Computed values

[ωB97X-D3(BJ)] VOCl₃ + Si₂Cl₆ → VO(SiCl₃)Cl₂ + SiCl₄ (silylation, gas phase): V–Cl bond distance (reacting bond, first reactant) = 2.12 angstrom, V–Cl Mayer bond order in the first reactant (reacting bond) = 1.12, Hirshfeld charge of V in the first reactant = 0.45 e, second-reactant Si-Si bond length for the bond that reacts = 2.31 angstrom, MBO(Si–Si) for the reacting bond in the second reactant = 0.90, Si Hirshfeld charge (reaction site, second reactant) = 0.24 e
[transition-state theory on r²SCAN+rVV10] ZnSnO₃ in non-crystalline form, reaction Sn-O + H2 → Sn-H + H-O of one molecule with one Sn-O bond, single typical site, bond length 2.09 Å, target Sn coordination: 6 O, leaving O coordination: 2 Sn and 1 Zn, angles to the bond at O: 98°, 108° (remark: not checked against measurements; a learned potential made the glass; other bonds change too; reducing the cations instead may be far more favourable; no tunnelling or back reaction): log₁₀ A (pre-exponential factor A in s⁻¹, with zero-point correction, 25 °C) = 14.0, log₁₀ A (pre-exponential factor A in s⁻¹, with zero-point correction, 400 °C) = 13.4, log₁₀ A (pre-exponential factor A in s⁻¹, with zero-point correction, 900 °C) = 13.2
[r²SCAN-D4//ωB97X-D3(BJ)] the gas-phase protolysis Co(CH2CHCH2)(CO)3 + HI → CoI(CO)3 + CH3CHCH2 (remark: the same calculation in ωB97M-V missed its lab check on transition metals' reaction enthalpies): H(products) − H(reactants) at 298 K = -31.7 kJ/mol
[LAK on r²SCAN geometries] amorphous GaZnO_x (Ga/Zn = 2/1), O atom (bonded to 2 Ga and 1 Zn at 1.80 to 1.91 Å), pristine, quenched model 4 (remark: such values missed their lab check; a learned potential made the glass): ¹⁷O NMR quadrupolar coupling parameter C_Q = 4.28 MHz
[PBEsol on HSE06 geometries] wurtzite AlN, B–Y defect pair (B_{Al}–Y_{Al}), charge +1, spin 1/2, about Cs symmetry, nucleus: Al with 4 N at 1.85 to 1.91 Å, 1.91 Å from the atom with the most spin, mean of 2 alike: site spin magnetisation (Voronoi-cell integration) = 0.002 electrons
[r²SCAN ΔSCF] baddeleyite-type HfO₂, Zr–Li defect pair (Zr_{Hf}–Liᵢ), charge +1, atom: Li with 5 O at 1.81 to 2.17 Å and 3 Hf at 2.43 to 2.84 Å, part of the defect (remark: such values missed their lab check, which had only other elements): ΔEB(Li 1s) relative to Li_Hf (q = -3) = 1.23 eV, initial-state component of the Li 1s XPS chemical shift, referenced to lithium substituting for hafnium in the -3 charge state = 1.95 eV, final-state screening term in ΔEB(Li 1s) relative to Li_Hf(q = -3) = -0.72 eV
[rev-vdW-DF2] the reaction Rh(Me-amd)(CO)2* → Rh(CO)2* + Me-amd* on Rh(111) precovered with 7.6 CO per nm², 1.57 nm² cell, Me-amd: N,N'-dimethylacetamidinate (remark: this method missed its lab check on clean surfaces' barriers; it binds differently on the clean surface): change in apparent activation energy relative to the clean surface, both measured from the gas phase = 1.08 eV
[RPBE//r²SCAN+rVV10] fluorinated β-Ga2O3(010), with 11.6 F per nm², reaction Ga* + 3 F* + CF3COOH(g) → Ga vacancy + GaF2(CF3COO)(g) + HF(g) at a top Ga atom (originally bonded to 3 F and 2 O), 1.37 nm² cell (remark: r2SCAN+rVV10 missed its lab check on which materials etch; the surface is metastable, as it has a lower form): overall energy of reaction per atom etched = 2.06 eV
[rev-vdW-DF2] CH₃-precovered (7.2 nm⁻²), Al-terminated Al₃Ta(110) with adsorbed TaI₅, simulation cell of 1.4 nm² in the surface plane (remark: this method missed its lab check on clean surfaces; an adsorbed state may be short-lived; the layer has a lower arrangement that the search missed; it binds differently on the clean surface): adsorption energy relative to that on the clean surface (positive = destabilized) = 2.11 eV
[optB88-vdW//rev-vdW-DF2] CH₃* on p-cymene-precovered Ru(101̄5) (0.6 cymene/nm²), 1.69 nm² cell, cymene: p-cymene (remark: the same calculation in rev-vdW-DF2 missed its lab check on clean surfaces; the search may have missed a lower arrangement of the layer): energy of adsorption (negative = exothermic) = -2.53 eV
[PBEsol] substitutional Cu–V_Ni pair diffusion along the Σ3 (111)[11̄0] symmetric tilt grain boundary in CsCl-type NiAl (remark: not checked against measurements; a lower path may exist): activation energy for migration along [11̄0] = 2.46 eV, activation energy for migration along [112̄] = 2.46 eV, lowest activation energy for migration along the boundary minus that in the bulk = -0.21 eV, migration barrier in the easiest direction minus the bulk's, plus the segregation energy = -0.62 eV
[r²SCAN+rVV10 on rescaled rev-vdW-DF2 geometries] Nb substituting for one Si atom at a depth of 1.4 Å in Si-terminated RhSi(011) (MnP structure), axis convention b < a < c (remark: the same calculation in rev-vdW-DF2 missed its lab check on pure metals; a whole plane shifted sideways, so it may depend on the slab's size): energy to replace one silicon atom with niobium using the elemental solids as reservoirs = 2.17 eV
[r²SCAN with a full core hole] amorphous InGaO_x (In/Ga = 2/1), O atom (of those within 4 Å) whose 1s level changes most at an O vacancy (charge +2) (remark: such values missed their lab check; a learned potential made the glass; some sites aren't minima in HSE06; some sites include a lasting rearrangement of the glass): site-averaged O K-edge onset shift ΔE_onset (35 sites, relative to the same atom in the defect-free cell) = -0.10 eV, shift of the O K-edge absorption threshold with respect to the same atom in the absence of the defect, minimum across 35 sites = -1.03 eV, edge-onset shift ΔE in the O K-edge absorption spectrum versus the same atom in the defect-free host, highest of 35 sites = 0.80 eV, spread (1 s.d.) of the X-ray absorption onset shift at the oxygen K edge among 35 sites = 0.44 eV, site-averaged O K-edge onset shift ΔE_onset for O bonded to 2 In and 1 Ga (11 sites, relative to the same atom in the defect-free cell) = -0.25 eV, site-averaged O K-edge onset shift ΔE_onset for O bonded to 2 In and 2 Ga (7 sites, relative to the same atom in the defect-free cell) = -0.03 eV
[r²SCAN] PdSi in Pnma, free-standing 0.84 nm thick (100) film, 12 atomic layers, both faces Si-terminated and cut 0.97 Å above the next Pd layer, 300 K, current along [010], by projection on atomic spheres: layer-resolved ballistic conductance fraction (layer 1 from the top, Si plane) = 6.6 %, layer-resolved ballistic conductance fraction (layer 2 from the top, Pd plane) = 12.8 %, layer-resolved ballistic conductance fraction (layer 3 from the top, Pd plane) = 11.8 %, layer-resolved ballistic conductance fraction (layer 4 from the top, Si plane) = 4.5 %, layer-resolved ballistic conductance fraction (layer 5 from the top, Si plane) = 4.0 %, layer-resolved ballistic conductance fraction (layer 6 from the top, Pd plane) = 10.4 %
[LAK + defect scattering theory] ZrSi₂ in Cmcm, additional atom of phosphorus, kick-out configuration on an Si site (remark: not checked against measurements; a host atom left its site as it relaxed): isotropic average of the dilute-limit defect resistivity per at.% = 69.4 μΩ cm per at.%
[LAK with a full core hole on r²SCAN geometries] amorphous In-Ga-Zn oxide (In:Ga:Zn = 2:1:3), O atom (neighbours Zn at 1.96 Å (which has 4 O), In at 2.17 Å (6 O), In at 2.20 Å (6 O), In at 2.22 Å (6 O)), defect-free, quenched sample 1, 1 eV broadening, energy scale calibrated to ZnO's measured peak (remark: not checked against measurements; a learned potential made the glass): oxygen K-edge photoabsorption cross section at peak 1 of 3 = 1.17 Mb, oxygen K-edge photoabsorption cross section at peak 2 of 3 = 0.83 Mb, O K-edge absorption cross section at the 3rd of 3 peaks = 0.39 Mb